Computed values

Formula, Symmetry, System, Method, Result
orthorhombic ZrNb2TaSi8, C222, "+3.6% biaxial strain in the (001) plane, other dimensions held", r²SCAN, density of electronic states g(E) within roughly 0.4 eV on either side of the Fermi level 0.308 states/eV per atom; strain energy 54.67 meV/atom; mean in-plane stress (negative in compression) 14.81 GPa
AgInI2, -, two-dimensional structure, PBE, lattice parameter along the a axis 4.593 Å; unit cell dimension b 9.317 Å; nearest-neighbor distance averaged over all atoms 2.953 Å; thickness t measured between outermost atomic centres 5.423 Å; shortest Ag–neighbor distance in the first coordination shell 2.864 Å; distance from Ag to its farthest first-shell neighbor 3.107 Å